Calculated properties

Zn8SO7 in P3m1; DFT (PBEsol); volume 12.5 A^3/atom